Calculated properties

Mn3FeCr2O8 in R-3m
functional: r²SCAN
magnetic moment: 1.64 μB/atom

LaAlSe3 in I-4m2
functional: r²SCAN
remark: doubtful: it includes the strain energy of another functional's geometry
formation energy: -1.53 eV/atom

Ga2SeS in P-6m2, (0001) biaxial strain, ε = -0.5%
functional: PET-OMat-S+D3(BJ) (machine-learned potential)
volume: 22.8 Å³/atom

Si7C3 in Imm2, P = 8 GPa
functional: GFN1-xTB (tight binding)
theoretical band gap: 0.00 eV

Pd4Al3Si in R3
functional: SCAN
remark: doubtful: it includes the strain energy of another functional's geometry
formation energy: -0.96 eV/atom

Nb2WMoSe8 in Pmm2
functional: rev-vdW-DF2
volume: 21.2 Å³/atom

Zr3HfS8 in P-4m2
functional: SevenNet-l3i5 (machine-learned potential)
remark: without LO-TO splitting
highest zone-center phonon: 359 cm-1

HgBi2 in Fmmm
functional: PBEsol
density of states within about 0.4 eV of the Fermi level: 0.419 states/eV per atom